According to DFT-PBEsol, InGa$_4$P$_5$ in R3m (-1% uniaxial strain along [0001]) (remark: doubtful) has a static dielectric constant of 13.0.
At the DFT-r2SCAN level, zinc-blende magnesium selenide (+1.2% biaxial strain in the (111) plane) shows a static dielectric constant of 6.8.